amorphous HfO₂ with 6.7 OH per 100 Å² of surface, reaction OH* + benzotriazole → C6H4N3* + H2O, 1.19 nm² cell by r2SCAN+rVV10 (remark: one patch of a glass that a learned potential made; other bonds change too) → length of the new Hf-N bond in the product 2.33 Å
β-Si3N4(0001) with 6.0 OH and 6.0 NH per nm², reaction N-H* + Hf(NO3)4 → N-Hf(NO3)3* + HNO3, 1.50 nm² cell by r2SCAN+rVV10 (remark: other bonds change too; the slab has a lower form) → length of the new Hf-N bond in the product 2.30 Å
α-cristobalite SiO2(101) with 4.9 single silanols per nm², reaction O-HfCl3* + Me2NNH2 → O-HfCl2(NHNMe2)* + HCl (co-reactant's ligand exchange; following O-H* + HfCl4 → O-HfCl3* + HCl; the grafted Hf is bonded to one O and one OH of the surface), 1.63 nm² cell by r2SCAN+rVV10 → length of the new Hf-N bond in the product 1.99 Å
TiN(111), with a full layer of NH in the places of the next N, reaction N-H* + HfCl4 → N-HfCl3* + HCl (first ligand exchange), 0.93 nm² cell by r2SCAN+rVV10 → length of the new Hf-N bond in the product 2.11 Å